Calculated properties

wurtzite ZnO containing 66.7 at.% magnesium relative to total cations, stress-free, Mg32Zn16O48 SQS supercell, one configuration, monodomain | HSE (remark: not checked against measurements) | C11 207 GPa | C12 108 GPa | C13 97 GPa | C33 171 GPa | C44 54 GPa
wurtzite ZnO containing 33.3 at.% cadmium relative to total cations, stress-free, Zn32Cd16O48 SQS supercell, one configuration, monodomain | HSE (remark: not checked against measurements) | C11 181 GPa | C12 111 GPa | C13 99 GPa | C33 177 GPa | C44 34 GPa
Mg-doped polar orthorhombic (Pca2_1) Hf0.5Zr0.5O2 with Mg on 3.12% of cation sites, compensating vacancies on 1.56% and uncompensated vacancies on 3.12% of the O sites, cell and ions relaxed to zero stress, single Zr16Hf15MgO61 SQS cell, single-domain state, 1 along the long axis, 3 along P measured from the fluorite phase | DFT-LDA (remark: not checked against measurements) | C11 382 GPa | C22 385 GPa | C33 373 GPa | C23 134 GPa | C13 130 GPa | C12 158 GPa
vacancy-compensated Sc-doped Pca2₁ Hf0.5Zr0.5O2, Sc on 6.25% of cation sites and vacancies on 1.56% of O sites, (001) thin film under -3% epitaxial strain, equal biaxial, one Hf15Zr15Sc2O63 SQS supercell, single-domain, Cartesian 1 along the longest lattice vector of the polar cell, 3 along +P with fluorite as the zero of polarization | DFT-LDA (remark: not checked against measurements) | C11 466 GPa | C22 404 GPa | C33 445 GPa | C23 171 GPa | C13 161 GPa | C12 238 GPa
vacancy-compensated Mg-doped Pca2₁ HfO2, Mg on 3.12% of cation sites and vacancies on 1.56% of O sites, (001) thin film under 0% epitaxial strain, equal biaxial, one Hf31MgO63 SQS supercell, single-domain, Cartesian 1 along the longest lattice vector of the polar cell, 3 along +P with fluorite as the zero of polarization | GGA-PBEsol (remark: not checked against measurements) | C11 374 GPa | C22 385 GPa | C33 385 GPa | C23 128 GPa | C13 115 GPa | C12 146 GPa
wurtzite AlN with 12.5% Sr and 12.5% Sn on the cation sublattice, stress-free, Al36Sr6Sn6N48 SQS supercell, one configuration, monodomain | GGA-PBEsol (remark: not checked against measurements) | C11 272 GPa | C12 116 GPa | C13 96 GPa | C33 271 GPa | C44 76 GPa
vacancy-compensated Y-doped Pca2₁ Hf0.5Zr0.5O2, Y on 6.25% of cation sites and vacancies on 1.56% of O sites, (111) thin film under +1% epitaxial strain, equal biaxial, one Hf15Zr15Y2O63 SQS supercell, single-domain, Cartesian 1 along the longest lattice vector of the polar cell, 3 along +P with fluorite as the zero of polarization | GGA-PBEsol (remark: not checked against measurements) | C11 333 GPa | C22 365 GPa | C33 363 GPa | C23 120 GPa | C13 102 GPa | C12 130 GPa
vacancy-compensated Gd-doped Pca2₁ Hf0.5Zr0.5O2, Gd on 6.25% of cation sites and vacancies on 1.56% of O sites, (001) thin film under -1% epitaxial strain, equal biaxial, one Hf15Zr15Gd2O63 SQS supercell, single-domain, Cartesian 1 along the longest lattice vector of the polar cell, 3 along +P with fluorite as the zero of polarization | GGA-PBEsol (remark: not checked against measurements) | C11 390 GPa | C22 372 GPa | C33 378 GPa | C23 133 GPa | C13 128 GPa | C12 168 GPa
vacancy-compensated Dy-doped Pca2₁ Hf0.5Zr0.5O2, Dy on 12.5% of cation sites and vacancies on 3.12% of O sites, cell and ions relaxed to zero stress, single Hf14Zr14Dy4O62 SQS cell, single-domain state, 1 along the long axis, 3 along P measured from the fluorite phase | r²SCAN (remark: not checked against measurements) | C11 320 GPa | C22 376 GPa | C33 380 GPa | C23 130 GPa | C13 108 GPa | C12 137 GPa
wurtzite BeO containing 16.7 at.% zinc relative to total cations, stress-free, Be40Zn8O48 SQS supercell, one configuration, monodomain | DFT-LDA (remark: not checked against measurements) | C11 389 GPa | C12 140 GPa | C13 112 GPa | C33 423 GPa | C44 112 GPa
Y,Ce-codoped polar orthorhombic (Pca2_1) Hf0.5Zr0.5O2 with Y on 6.25% and Ce on 3.12% of the cation sites and compensating vacancies on 1.56% of the O sites, cell and ions relaxed to zero stress, single Zr15Hf14Y2CeO63 SQS cell, single-domain state, 1 along the long axis, 3 along P measured from the fluorite phase | GGA-PBEsol (remark: not checked against measurements) | C11 354 GPa | C22 369 GPa | C33 366 GPa | C23 126 GPa | C13 118 GPa | C12 145 GPa
Ti-alloyed polar Pca2₁ ZrO2 with Ti on 12.5% of cation sites, (111) thin film under 0% epitaxial strain, equal biaxial, one Zr28Ti4O64 SQS supercell, single-domain, Cartesian 1 along the longest lattice vector of the polar cell, 3 along +P with fluorite as the zero of polarization | r²SCAN (remark: not checked against measurements) | C11 209 GPa | C22 352 GPa | C33 355 GPa | C23 104 GPa | C13 41 GPa | C12 69 GPa
polar orthorhombic (Pca21) HfO2 with Al on 12.5% of the cation sites and Ta on 12.5% of the cation sites, cell and ions relaxed to zero stress, single Hf24Al4Ta4O64 SQS cell, single-domain state, 1 along the long axis, 3 along P measured from the fluorite phase | DFT-LDA (remark: not checked against measurements) | C11 329 GPa | C22 385 GPa | C33 388 GPa | C23 130 GPa | C13 91 GPa | C12 123 GPa
wurtzite GaN with Mg on 6.25% of the cation sites and compensating vacancies on 2.08% of the N sites, stress-free, one quasi-random Ga45Mg3N47 cell, single domain | r²SCAN (remark: not checked against measurements) | C11 326 GPa | C12 124 GPa | C13 92 GPa | C33 362 GPa | C44 88 GPa
wurtzite Al0.83Sc0.17N containing 4.17 at.% gadolinium relative to total cations, stress-free, Al38Sc8Gd2N48 SQS supercell, one configuration, monodomain | r²SCAN (remark: not checked against measurements) | C11 328 GPa | C12 140 GPa | C13 122 GPa | C33 278 GPa | C44 100 GPa
wurtzite ZnO with S on 4.17% of the anion sites, stress-free, Zn48O46S2 cell, single domain | GGA-PBEsol (remark: not checked against measurements) | C11 197 GPa | C12 119 GPa | C13 106 GPa | C33 213 GPa | C44 36 GPa
wurtzite GaN containing 41.7 at.% scandium relative to total cations, (0001) monodomain film, in-plane biaxial strain +1%, a single quasi-random Ga28Sc20N48 configuration | DFT-LDA (remark: not checked against measurements) | C11 272 GPa | C12 146 GPa | C13 132 GPa | C33 168 GPa | C44 81 GPa
Si-alloyed polar Pca2₁ ZrO2 with Si on 6.25% of cation sites, (001) thin film under -3% epitaxial strain, equal biaxial, one Zr30Si2O64 SQS supercell, single-domain, Cartesian 1 along the longest lattice vector of the polar cell, 3 along +P with fluorite as the zero of polarization | r2SCAN+rVV10 (remark: not checked against measurements) | C11 440 GPa | C22 360 GPa | C33 353 GPa | C23 154 GPa | C13 134 GPa | C12 202 GPa
wurtzite GaN with Mg on 12.5% of the cation sites and Ge on 12.5% of the cation sites, stress-free, one quasi-random Ga36Mg6Ge6N48 cell, single domain | r2SCAN+rVV10 (remark: not checked against measurements) | C11 337 GPa | C12 128 GPa | C13 95 GPa | C33 360 GPa | C44 91 GPa
polar Pca2₁ orthorhombic HfO2, stress-free, single domain, axis 1 the long one and 3 along the polarization as counted from fluorite | GGA-PBEsol (remark: not checked against measurements) | C11 395 GPa | C22 400 GPa | C33 390 GPa | C23 132 GPa | C13 120 GPa | C12 155 GPa
wurtzite AlN containing 25 at.% scandium relative to total cations, stress-free, Al36Sc12N48 SQS supercell, one configuration, monodomain | r2SCAN+rVV10 | C11 333 GPa | C12 150 GPa | C13 130 GPa | C33 248 GPa | C44 107 GPa
wurtzite AlN with 8.33% Mg and 8.33% Ti on the cation sublattice, stress-free, Al40Mg4Ti4N48 SQS supercell, one configuration, monodomain | HSE (remark: not checked against measurements) | C11 368 GPa | C12 142 GPa | C13 117 GPa | C33 310 GPa | C44 113 GPa
w-AlN with Mg at 6.25% of the metal sites and charge-balancing vacancies at 2.08% of the N sites, stress-free, Al45Mg3N47 SQS supercell, one configuration, monodomain | r²SCAN (remark: not checked against measurements) | C11 370 GPa | C12 132 GPa | C13 103 GPa | C33 338 GPa | C44 112 GPa
vacancy-compensated Sc-doped Pca2₁ HfO2, Sc on 6.25% of cation sites and vacancies on 1.56% of O sites, (001) thin film under -2% epitaxial strain, equal biaxial, one Hf30Sc2O63 SQS supercell, single-domain, Cartesian 1 along the longest lattice vector of the polar cell, 3 along +P with fluorite as the zero of polarization | r²SCAN (remark: not checked against measurements) | C11 451 GPa | C22 417 GPa | C33 439 GPa | C23 153 GPa | C13 139 GPa | C12 197 GPa
wurtzite GaN with Ca on 8.33% of the cation sites and Zr on 8.33% of the cation sites, (0001) film at +2% biaxial strain, one quasi-random Ga40Ca4Zr4N48 cell, single domain | GGA-PBEsol (remark: not checked against measurements) | C11 257 GPa | C12 105 GPa | C13 96 GPa | C33 247 GPa | C44 79 GPa
wurtzite AlN containing 16.7 at.% lutetium relative to total cations, stress-free, Al40Lu8N48 SQS supercell, one configuration, monodomain | HSE (remark: not checked against measurements) | C11 333 GPa | C12 141 GPa | C13 122 GPa | C33 286 GPa | C44 104 GPa
wurtzite Al0.67Sc0.33N containing 8.33 at.% yttrium relative to total cations, (0001) monodomain film, in-plane biaxial strain -1%, a single quasi-random Al28Sc16Y4N48 configuration | DFT-LDA (remark: not checked against measurements) | C11 280 GPa | C12 159 GPa | C13 140 GPa | C33 199 GPa | C44 88 GPa
vacancy-compensated Sr-doped Pca2₁ Hf0.5Zr0.5O2, Sr on 6.25% of cation sites and vacancies on 3.12% of O sites, (111) thin film under -2% epitaxial strain, equal biaxial, one Hf15Zr15Sr2O62 SQS supercell, single-domain, Cartesian 1 along the longest lattice vector of the polar cell, 3 along +P with fluorite as the zero of polarization | GGA-PBEsol (remark: not checked against measurements) | C11 364 GPa | C22 360 GPa | C33 360 GPa | C23 128 GPa | C13 132 GPa | C12 157 GPa
wurtzite AlN with Ca on 16.7% of the cation sites and Ti on 16.7% of the cation sites, (0001) film at +2% biaxial strain, one quasi-random Al32Ca8Ti8N48 cell, single domain | r²SCAN (remark: not checked against measurements) | C11 266 GPa | C12 114 GPa | C13 106 GPa | C33 206 GPa | C44 95 GPa
wurtzite GaN with 4.17% Zn and 4.17% Zr on the cation sublattice, stress-free, Ga44Zn2Zr2N48 SQS supercell, one configuration, monodomain | r²SCAN (remark: not checked against measurements) | C11 341 GPa | C12 133 GPa | C13 101 GPa | C33 366 GPa | C44 91 GPa
wurtzite AlN with Mg on 12.5% of the cation sites and Zr on 12.5% of the cation sites, with the dopants filling whole columns along c, stress-free, Al36Mg6Zr6N48 cell, single domain | r²SCAN (remark: not checked against measurements) | C11 333 GPa | C12 142 GPa | C13 112 GPa | C33 291 GPa | C44 107 GPa
wurtzite GaN with 12.5% Li and 12.5% Ta on the cation sublattice, stress-free, Ga36Li6Ta6N48 SQS supercell, one configuration, monodomain | r2SCAN+rVV10 (remark: not checked against measurements) | C11 280 GPa | C12 129 GPa | C13 91 GPa | C33 228 GPa | C44 81 GPa